DFT results

According to rev-vdW-DF2, an ordered monolayer of the phosphonic acid C6H2F5O3P (R-PO(OH)2 → RPO3H* + H*, R = pentafluorophenyl, H* on a surface anion) on bare wurtzite ZnO(10-10) (2.39 molecules per nm², 2 per cell) (remark: this kind of calculation missed its lab check; protons moved, so the layer isn't quite the equation's product) has a height of the monolayer's topmost atom above that of the uncoated surface, excluding hydrogen atoms of 6.9 Å.

According to r2SCAN+rVV10//rev-vdW-DF2, NH3 adsorbed on Al/Ru-terminated RuAl(110) (remark: the same calculation in rev-vdW-DF2 missed its lab check on binding energies; the slab's lower magnetic state isn't used) has a ΔG_ads (harmonic approximation, 200 °C, 10 Pa) of -0.05 eV, a ΔG_ads (harmonic approximation, 300 °C, 10 Pa) of 0.16 eV and a ΔG_ads (harmonic approximation, 400 °C, 10 Pa) of 0.37 eV.